| compound | case | theory | remark | E_kin,n of the outgoing fragment at 15.32 fs [eV] | E_kin,n of the outgoing fragment at 31.73 fs [eV] | E_kin,n of the outgoing fragment at 49.63 fs [eV] | E_kin,n of the outgoing fragment at 70.63 fs [eV] | E_kin,n of the outgoing fragment at 94.74 fs [eV] | E_kin,n of the outgoing fragment at 125.02 fs [eV] |
|---|---|---|---|---|---|---|---|---|---|
| monoclinic HfO₂(-111), initially bare, with O replaced by 2 Cl at 0.8 per nm² | recoil ejection of HfCl2 from the surface, one trajectory at a recoil energy of 17.1 eV, collective outward-normal kick to HfCl₂ including bridging ligands, 5 Hf-O and 3 Cl-Hf surface bonds, Hf 1.77 Å below the highest atom, 1.31 nm² cell, 0 K, departing species defined as the kicked atoms and any ligands hanging on them, excluding any that split off | r2SCAN molecular dynamics | may be off, as the trajectory didn't conserve energy well | 14.81 | 11.21 | 8.38 | 6.35 | 4.32 | 2.52 |